| crystal | space group | case | functional | remark | result |
|---|---|---|---|---|---|
| Ni | Fm-3m | vacancy-trapped boron, FM, B coordinated by 8 Ni | RPBE | - | B Bader charge -0.16 e; volume of the B atom's Bader basin 9.2 Å^3; B site moment, m(B) 0.03 μ_B; change in total magnetic moment relative to the perfect crystal -2.3 μ_B |
| h-BN | - | oxygen-for-nitrogen substitution neighboring antisite boron on the nitrogen sublattice (O_N–B_N), expt. lattice, Q = -1 | r2SCAN | - | Bader charge of one B atom 2.7 Å from the defect center (2nd highest of 3 distinct values at that distance) 1.88 e; B Bader charge QB (single atom, 2.7 Å from defect centre, max. value among 3 types there) 2.25 e; net Bader charge of one nitrogen atom located 2.9 Å from the centre of the defect -2.21 e; mean Bader charge per atom for 2 N atoms lying 3.3 Å from the defect center -2.22 e; mean Bader charge per atom for 3 N atoms lying 3.4 Å from the defect center -2.22 e; mean Bader charge per atom for 2 N atoms lying 3.8 Å from the defect center -2.23 e |
| one additional B atom incorporated in an amorphous Ta4N5 matrix | - | in one cell, at the highest saddle of the easiest endless path, with nearby atoms N 1.44, N 1.55, Ta 2.41, Ta 2.47, Ta 2.71 Å away | r2SCAN | a learned potential made the glass | net Bader charge of the boron atom 1.34 e; partial atomic volume Ω_B (rough estimate) -0.3 Å^3; largest displacement of any host atom (here N) 0.33 Å |
| diamond-cubic Ge | Fd-3m | B on Ge's site next to S on Ge's site, at the measured lattice, charge +1, atom: B with 3 Ge at 2.09 Å, part of the defect | r2SCAN | - | QTAIM atomic charge of B in the ground state -0.23 e |